First-principles data

ordered Al0.5Ga1.5S3 (P1) by r2SCAN+D3(BJ)-ATM (remark: doubtful: it includes the strain energy of another functional's geometry) => energy relative to the composition-weighted average of Ga2S3 and Al2S3 in their Cc forms 1.925 meV per atom